| Formula | Space group | Functional | Result |
|---|---|---|---|
| NaGaCr2O8 | C2/m | r2SCAN | mean Bader atomic volume of sodium 8.7 Å^3; mean Bader atomic volume of gallium 6.8 Å^3; mean Bader atomic volume of chromium 7.2 Å^3; mean Bader atomic volume of oxygen 15.8 Å^3 |
| Pd2Cu4Au5 | P-1 | r2SCAN | mean Bader atomic volume of palladium 15.5 Å^3; mean Bader atomic volume of copper 11.3 Å^3; mean Bader atomic volume of gold 17.7 Å^3 |
| NRhSr2 | P4/mmm, no. 123 | r2SCAN+rVV10 | mean Bader atomic volume of strontium 25.8 Å^3; mean Bader atomic volume of rhodium 37.8 Å^3; mean Bader atomic volume of nitrogen 13.2 Å^3 |
| BiPd2Sr | Pna21, no. 33 | r2SCAN | mean Bader atomic volume of strontium 19.6 Å^3; mean Bader atomic volume of palladium 23.5 Å^3; mean Bader atomic volume of bismuth 27.8 Å^3 |
| Ba8Rh3S | R-3m, no. 166 | r2SCAN+rVV10 | mean Bader atomic volume of barium 43.3 Å^3; mean Bader atomic volume of rhodium 41.1 Å^3; mean Bader atomic volume of sulfur 35.7 Å^3 |
| HfNb2C3 | Immm | r2SCAN | mean Bader atomic volume of hafnium 10.6 Å^3; mean Bader atomic volume of niobium 11.1 Å^3; mean Bader atomic volume of carbon 12.3 Å^3 |
| AsHf2Pt | P21/m, no. 11 | r2SCAN | mean Bader atomic volume of hafnium 14.0 Å^3; mean Bader atomic volume of platinum 25.3 Å^3; mean Bader atomic volume of arsenic 21.8 Å^3 |
| AgGeLa4O | Cmcm, no. 63 | r2SCAN | mean Bader atomic volume of lanthanum 25.6 Å^3; mean Bader atomic volume of silver 37.8 Å^3; mean Bader atomic volume of germanium 38.6 Å^3; mean Bader atomic volume of oxygen 13.1 Å^3 |
| K3Sr2IrO6 | C2/m | r2SCAN | mean Bader atomic volume of potassium 19.0 Å^3; mean Bader atomic volume of strontium 16.8 Å^3; mean Bader atomic volume of iridium 12.3 Å^3; mean Bader atomic volume of oxygen 15.1 Å^3 |
| Pd5ScY4 | P4/mmm, no. 123 | r2SCAN | mean Bader atomic volume of yttrium 15.4 Å^3; mean Bader atomic volume of scandium 11.3 Å^3; mean Bader atomic volume of palladium 26.8 Å^3 |
| TaNi2Zn | P4/mmm | r2SCAN | mean Bader atomic volume of tantalum 14.0 Å^3; mean Bader atomic volume of nickel 12.9 Å^3; mean Bader atomic volume of zinc 11.4 Å^3 |
| Cl8NaNi2Rb | R-3, no. 148 | r2SCAN+U+rVV10 | mean Bader atomic volume of rubidium 28.2 Å^3; mean Bader atomic volume of sodium 9.3 Å^3; mean Bader atomic volume of nickel 11.2 Å^3; mean Bader atomic volume of chlorine 31.3 Å^3 |
| AgAuSe4Sn2 | Fmm2, no. 42 | r2SCAN+rVV10 | mean Bader atomic volume of silver 23.3 Å^3; mean Bader atomic volume of gold 26.3 Å^3; mean Bader atomic volume of tin 24.1 Å^3; mean Bader atomic volume of selenium 29.6 Å^3 |
| Rh2Ti4Zn3 | C2/m, no. 12 | r2SCAN | mean Bader atomic volume of titanium 11.2 Å^3; mean Bader atomic volume of rhodium 21.3 Å^3; mean Bader atomic volume of zinc 15.9 Å^3 |
| C13H9IN2O2 | P-1, no. 2 | r2SCAN+rVV10 | mean Bader atomic volume of carbon 10.6 Å^3; mean Bader atomic volume of hydrogen 6.3 Å^3; mean Bader atomic volume of oxygen 16.8 Å^3; mean Bader atomic volume of nitrogen 11.5 Å^3; mean Bader atomic volume of iodine 44.9 Å^3 |
| ScPd2Zn | Fm-3m | r2SCAN | mean Bader atomic volume of scandium 9.9 Å^3; mean Bader atomic volume of palladium 19.9 Å^3; mean Bader atomic volume of zinc 13.3 Å^3 |
| IrScTiZn | F-43m, no. 216 | r2SCAN | mean Bader atomic volume of scandium 9.9 Å^3; mean Bader atomic volume of titanium 10.6 Å^3; mean Bader atomic volume of iridium 27.7 Å^3; mean Bader atomic volume of zinc 16.5 Å^3 |
| CoCuTi4 | P4/mmm, no. 123 | r2SCAN | mean Bader atomic volume of titanium 13.2 Å^3; mean Bader atomic volume of cobalt 17.7 Å^3; mean Bader atomic volume of copper 18.2 Å^3 |
| BaCaNi | C2/m, no. 12 | r2SCAN+rVV10 | mean Bader atomic volume of barium 38.2 Å^3; mean Bader atomic volume of calcium 35.3 Å^3; mean Bader atomic volume of nickel 30.3 Å^3 |
| AlPt3Sr3 | Cmcm, no. 63 | r2SCAN | mean Bader atomic volume of strontium 19.9 Å^3; mean Bader atomic volume of platinum 33.3 Å^3; mean Bader atomic volume of aluminum 13.8 Å^3 |
| CaCl6LaTl | P-31c, no. 163 | r2SCAN+rVV10 | mean Bader atomic volume of thallium 33.1 Å^3; mean Bader atomic volume of calcium 13.1 Å^3; mean Bader atomic volume of lanthanum 21.0 Å^3; mean Bader atomic volume of chlorine 36.3 Å^3 |
| Li2P2Zr | P-3m1, no. 164 | r2SCAN | mean Bader atomic volume of lithium 3.5 Å^3; mean Bader atomic volume of zirconium 13.6 Å^3; mean Bader atomic volume of phosphorus 32.4 Å^3 |
| C6H3I3 | P212121, no. 19 | r2SCAN+rVV10 | mean Bader atomic volume of carbon 11.1 Å^3; mean Bader atomic volume of hydrogen 6.6 Å^3; mean Bader atomic volume of iodine 44.5 Å^3 |
| O7TiV2 | Pa-3, no. 205 | r2SCAN | mean Bader atomic volume of titanium 6.8 Å^3; mean Bader atomic volume of vanadium 7.8 Å^3; mean Bader atomic volume of oxygen 18.0 Å^3 |
| Mo15V | Cmmm, no. 65 | r2SCAN | mean Bader atomic volume of vanadium 10.8 Å^3; mean Bader atomic volume of molybdenum 15.8 Å^3 |
| Ag4Au8In | Pmm2, no. 25 | r2SCAN | mean Bader atomic volume of silver 16.6 Å^3; mean Bader atomic volume of gold 19.2 Å^3; mean Bader atomic volume of indium 22.2 Å^3 |
| PtGe2 | P21/c | r2SCAN | mean Bader atomic volume of platinum 21.4 Å^3; mean Bader atomic volume of germanium 16.8 Å^3 |
| NbTe4Zr2 | C2/m, no. 12 | r2SCAN+rVV10 | mean Bader atomic volume of zirconium 15.9 Å^3; mean Bader atomic volume of niobium 17.3 Å^3; mean Bader atomic volume of tellurium 34.3 Å^3 |
| RbNa2InBr4 | P2/m | r2SCAN+rVV10 | mean Bader atomic volume of rubidium 27.6 Å^3; mean Bader atomic volume of sodium 9.9 Å^3; mean Bader atomic volume of indium 32.1 Å^3; mean Bader atomic volume of bromine 42.5 Å^3 |
| Ag2ScY | Fm-3m, no. 225 | r2SCAN | mean Bader atomic volume of yttrium 16.2 Å^3; mean Bader atomic volume of scandium 13.2 Å^3; mean Bader atomic volume of silver 29.2 Å^3 |
| Cl5FrPb2 | I4/mcm, no. 140 | r2SCAN+rVV10 | mean Bader atomic volume of francium 40.6 Å^3; mean Bader atomic volume of lead 22.8 Å^3; mean Bader atomic volume of chlorine 31.2 Å^3 |
| Ba2SrCu2HgO6 | P4/mmm | r2SCAN+U | mean Bader atomic volume of barium 24.2 Å^3; mean Bader atomic volume of strontium 15.3 Å^3; mean Bader atomic volume of copper 11.0 Å^3; mean Bader atomic volume of mercury 32.1 Å^3; mean Bader atomic volume of oxygen 13.5 Å^3 |